Formula; Space group; Case; Method; Enthalpy relative to the R3 phase [meV per atom]
Y₃AlO₆; Cmc2₁; pressure: 9 GPa; DFT-PBEsol; -87.87